{"formula": "a Si vacancy near the interface of HfO2/SiO2 on Si(001)", "case": "3.0 Å into the Si from interface 1, the upper (001) face of Si against SiO2, at a site bonded to 4 Si", "xc": "TASK", "remark": "one site in one model; a nearby site is lower; a lower state of another sort isn't counted; the same calculation in HSE06 missed its lab check", "0/-1 CTL with respect to the VBM of Si [eV]": 0.55}